Crystal  Theory  Remark  Binding energy of the free neutral atom to the sheet (positive if bound) [eV]
chlorine adatom defect on an unsupported 2H-WS₂ monolayer with 2% in-plane biaxial tensile strain  rev-vdW-DF2  not checked against measurements  0.96
one Ni adatom on unsupported pentagonal single-layer PdS₂  rev-vdW-DF2  depends on the cell's size; not checked against measurements  3.48
fluorine adatom defect on an unsupported 2H-WSe₂ monolayer with 4% in-plane biaxial tensile strain  rev-vdW-DF2  not checked against measurements  1.95
single Al atom adsorbed on free-standing puckered GeS monolayer  rev-vdW-DF2  the same atoms are lower as another defect; not checked against measurements  1.82
Si adatom on free-standing phosphorene  HSE06  not checked against measurements  2.73